Calculated properties

formula & symmetry & method & r2SCAN gap without SOC [eV] \\
\hline
Al$_{14}$Ca$_{11}$O$_{32}$ & #5 & r²SCAN & 3.83 \\
Li4PbTiO6 & C2 & r²SCAN & 2.75 \\
ordered Ba$_{0.5}$Ca$_{0.5}$Se & #129 & r²SCAN & 2.27 \\
C$_{7}$H$_{6}$N$_{2}$S & #11 & r²SCAN & 3.47 \\
Li$_{2}$SeO$_{3}$ & #2 & r²SCAN & 4.66 \\
Sr$_{4}$AsS$_{2}$Cl & #139 & r²SCAN & 1.44 \\
AuYSrTe$_{3}$ & #62 & r²SCAN & 0.94 \\
BiCaCs & #129 & r²SCAN & 1.62 \\
NaSi$_{2}$O$_{4}$(OH)·H$_{2}$O & #43 & r²SCAN & 5.82 \\
LaAgS$_{2}$O$_{8}$ & #2 & r²SCAN & 4.12 \\
V$_{3}$BiSr$_{3}$O$_{12}$ & #12 & r²SCAN & 3.39 \\
SrCaO2 & R-3m & r²SCAN & 3.90 \\